[Boltzmann equation in r²SCAN] h-BN-type MgO, temperature: 300: orientationally averaged κ_lat at 300 K from r2SCAN = 81.9 W m⁻¹ K⁻¹, smallest eigenvalue of the κ_L tensor at 300 K (r2SCAN-BTE) = 58.34 W m⁻¹ K⁻¹, max-to-min anisotropy ratio of the phonon thermal conductivity at 300 K from r²SCAN BTE calculations = 2.21, mean phonon Γ/ω at 300 K (r2SCAN BTE) = 0.70 %, off-diagonal share of the lattice thermal conductivity at 300 K from r2SCAN Boltzmann transport = 0.35 %; vs experimental value: MgO (Fm-3m): thermal conductivity = 34.3 W/(m K) (ceramic, 293 K, 3-7% porosity)
[Boltzmann equation in r²SCAN] 3C-SiC [F-43m], temperature: 300: orientationally averaged κ_lat at 300 K from r2SCAN = 491.8 W m⁻¹ K⁻¹, smallest eigenvalue of the κ_L tensor at 300 K (r2SCAN-BTE) = 491.76 W m⁻¹ K⁻¹, max-to-min anisotropy ratio of the phonon thermal conductivity at 300 K from r²SCAN BTE calculations = 1.00, mean phonon Γ/ω at 300 K (r2SCAN BTE) = 0.13 %, off-diagonal share of the lattice thermal conductivity at 300 K from r2SCAN Boltzmann transport = 0.66 %; vs experimental value: thermal conductivity = 490 W/(m K) (β (3C), single crystal, 300 K)
[Boltzmann equation in r²SCAN] ZnBe2O3 [Cmc21], temperature: 300: orientationally averaged κ_lat at 300 K from r2SCAN = 31.7 W m⁻¹ K⁻¹, smallest eigenvalue of the κ_L tensor at 300 K (r2SCAN-BTE) = 28.74 W m⁻¹ K⁻¹, max-to-min anisotropy ratio of the phonon thermal conductivity at 300 K from r²SCAN BTE calculations = 1.19, mean phonon Γ/ω at 300 K (r2SCAN BTE) = 0.79 %, off-diagonal share of the lattice thermal conductivity at 300 K from r2SCAN Boltzmann transport = 1.20 %
[Boltzmann equation in r²SCAN] KBa2CaHf3TaO12 [P1], temperature: 300: orientationally averaged κ_lat at 300 K from r2SCAN = 1.9 W m⁻¹ K⁻¹, smallest eigenvalue of the κ_L tensor at 300 K (r2SCAN-BTE) = 1.76 W m⁻¹ K⁻¹, max-to-min anisotropy ratio of the phonon thermal conductivity at 300 K from r²SCAN BTE calculations = 1.15, r2SCAN average phonon linewidth-to-frequency ratio at 300 K = 5.2 %, off-diagonal share of the lattice thermal conductivity at 300 K from r2SCAN Boltzmann transport = 38.97 %
[Boltzmann equation in r²SCAN] ScIn3Ga6O12N2 [P3m1, #156], temperature: 300: orientationally averaged κ_lat at 300 K from r2SCAN = 15.2 W m⁻¹ K⁻¹, smallest eigenvalue of the κ_L tensor at 300 K (r2SCAN-BTE) = 11.32 W m⁻¹ K⁻¹, max-to-min anisotropy ratio of the phonon thermal conductivity at 300 K from r²SCAN BTE calculations = 1.52, mean phonon Γ/ω at 300 K (r2SCAN BTE) = 1.67 %, off-diagonal share of the lattice thermal conductivity at 300 K from r2SCAN Boltzmann transport = 2.61 %